Simulation summary

Compound & Space group & System & Functional & Remark & Isotropic ⁷³Ge hyperfine coupling a [MHz] & Axial ⁷³Ge hyperfine coupling b (A∥ = a + 2b) [MHz] \\
\hline
zinc blende GeSi & - & F interstitial defect ($\mathrm{F_{i}}$), an ordered alloy, charge 0, spin 1/2, about Cs symmetry, nucleus: Ge with 1 F at 2.20 Å and 3 Si at 2.36 Å, with the most spin & PBEsol on HSE06 geometries & this charge is never the stable one; the isotropic part lacks core polarization & -66.3 & -10.9 \\
diamond-cubic Ge & Fd-3m & vacancy of Ge next to a vacancy of Ge, at the measured lattice, charge -2, spin 1, about C2h symmetry, nucleus: Ge with 4 Ge at 2.45 to 2.49 Å, 4.41 Å from the atom with the most spin, mean of 2 alike & DD-PBE0 on HSE06 geometries & the ground state is unsure; probably depends on the cell's size; the isotropic part lacks core polarization & -4.78 & -0.07 \\
alpha-quartz GeO2 & P3121 & N on O's site, charge 0, spin 1/2, about C1 symmetry, nucleus: Ge with 3 O at 1.74 to 1.75 Å and 1 N at 1.82 Å, 1.82 Å from the atom with the most spin, mean of 2 alike & DD-PBE0 on HSE06 geometries & the isotropic part lacks core polarization & 23.6 & -0.58 \\